Simulation summary

melt-quenched amorphous InGaZnO4 (quench rate 3 K/ps), Zn atom (bonded to 4 O and 1 H; to 4 O without the defect; 2.01 Å from the defect) at interstitial H (charge -1; as H on metal; nearest metals Ga at 1.6 Å, Zn at 2.0 Å, Zn at 2.4 Å, Ga at 3.1 Å and Zn at 3.1 Å) / HSE06 on r²SCAN geometries (remark: such values missed their lab check; a learned potential made the glass; usually not the lowest form at this charge) / quadrupole coupling C_Q of ⁶⁷Zn: -24.4 MHz